Computed values

At the HSE06 on r2SCAN geometries level, an O atom (neighbours In at 2.07 Å (which has 6 O), In at 2.14 Å (6 O), In at 2.15 Å (5 O), In at 2.61 Å (7 O); 2.58 Å from the defect) at interstitial H (charge -1; as H on metal; nearest metals In at 1.9 Å, In at 1.9 Å, In at 2.4 Å, In at 3.1 Å and In at 3.2 Å) in amorphous In-Ga oxide (In:Ga = 3:1) (remark: such values missed their lab check; a learned potential made the glass; usually not the lowest form at this charge) shows a C_Q(¹⁷O) of 2.13 MHz and a quadrupole asymmetry parameter η of 0.37.